Computed values

Compound, Symmetry, Case, Theory, Remark, Result
(11-20) Ni2Ga2Al surface, "P-3m1, #164", 6.0 Å film, HISS+SOC, -, density of electronic states g(E) within roughly 0.2 eV on either side of the Fermi level 0.328 states/eV per atom
Ir3Si, "I4/mcm, #140", "zinc on the silicon site (Zn(Si)), 1 in 8", hybrid DFT (HSE06), doubtful: it includes the strain energy of another functional's geometry, ΔE_sub 2.39 eV
(100) YPd2Si2 surface, "I4/mmm, #139", 6.1 Å film, DFT (PBEsol), -, density of electronic states g(E) within roughly 0.2 eV on either side of the Fermi level 0.649 states/eV per atom
(010) thallium manganese chloride surface, "Pnma, #62", 5.6 Å film, DFT (PBEsol), -, EA 4.11 eV
TiV5Ag8, "Amm2, #38", -, DFT (PBEsol), doubtful, volume per atom 15.6 Å³ per atom
Ti4CoIr3Ge4, "Pm, #6", -, hybrid DFT (HSE06), -, calculated electronic band gap 0.00 eV
rock-salt zirconium nitride, "Fm-3m, #225", "neutral vacancy on the nitrogen sublattice (V(N)), 32-atom cell", DFT (r2SCAN), -, density of electronic states g(E) within roughly 0.4 eV on either side of the Fermi level 0.348 states/eV per atom
Ba2IrO4, "I4/mmm, #139", "silicon on the oxygen site (Si(O)) (next to 1 Ir), 1 in 20", DFT (r2SCAN), -, a-axis length 4.040 Å; lattice parameter c 13.70 Å; average distance from the dopant site to its nearest neighbor 2.151 Å; lattice volume change on a per-atom basis 4.155 %
(001) zirconium monogermanide surface, "Pnma, #62", 8.1 Å film, DFT (r2SCAN), -, mean distance to the closest neighbouring atom 2.723 Å; geometric slab thickness excluding atomic radii 6.433 Å; min. internuclear distance 2.672 Å
SrIr2In2, "I4/mmm, #139", -, SevenNet-l3i5 (machine-learned potential), -, Voigt–Reuss–Hill shear modulus 15.88 GPa; VRH Young's modulus 44.91 GPa; C11 103.9 GPa; C12 65.02 GPa; C13 88.18 GPa; C33 123.2 GPa
Cu2CdGeSSe3, "Cm, #8", -, BEEF-vdW, doubtful: the gap is so narrow that the bands may be crossed or inverted, calculated electronic band gap 0.10 eV
(10-10) PrAgPb surface, "P6_3mc, #186", 8.4 Å film, DFT (PBEsol), not the ground state, surface energy γ 1.18 J/m²
KYIn2Cl6, "R3, #146", "zirconium on the yttrium site (Zr(Y)), 1 in 4", DFT (PBEsol), -, ΔE_sub 2.78 eV
CaFeC, "P4/nmm, #129", -, mBEEF, -, density of electronic states g(E) within roughly 0.2 eV on either side of the Fermi level 0.529 states/eV per atom
BaAg2GeSeS3, "Cm, #8", -, SevenNet-l3i5 (machine-learned potential), -, maximum phonon frequency at Γ (simulation cell) 345.6 cm-1
Zr2Pd9Cu, "P4/mmm, #123", "hafnium on the zirconium site (Hf(Zr)), 1 in 4", hybrid DFT (HSE06), -, density of electronic states g(E) within roughly 0.4 eV on either side of the Fermi level 0.379 states/eV per atom